First-principles data

H-capped Si(111) (one H per first-layer Si) functionalized with 7.8 F per nm² by displacement of H, recoil ejection of SiF from the surface, outward momentum normal to the surface imparted to the entire SiF moiety, attached via 3 Si–Si bonds with its Si lying 1.61 Å beneath the topmost atom, 1.15 nm² simulation cell, 0 K by r²SCAN (remark: on a coarse k-mesh that may miss the band edges) → calculated pre-recoil slab bandgap 1.34 eV